formula & system & method & remark & log₁₀ of the uptake selectivity ratio, WC(0001) over SiOCH, at 250 °C & log₁₀ of the uptake selectivity ratio, WC(0001) over SiOCH, at 350 °C \\
\hline
bare WC(0001), ending in W versus methylated amorphous SiO2 (a model of SiOCH), with 2.8 Si-CH3 and 1.4 OH per nm² & initial uptake of bis(ethylcyclopentadienyl)ruthenium after the inhibitor aniline (100 Pa; a layer with a one-molecule gap in each cell wherever it stays), P$_{prec}$ = 10 Pa & transition-state theory on r2SCAN+rVV10 (no better than guessing on published processes) & this method missed its lab check on sticking probabilities; first steps on ideal surfaces, not a film's selectivity; one patch of a glass that a learned potential made; the slab may have a lower form; this approach missed its lab check on selectivity; uptake on SiOCH is rough; uptake on WC(0001) may be too high & 18.6 & 15.6 \\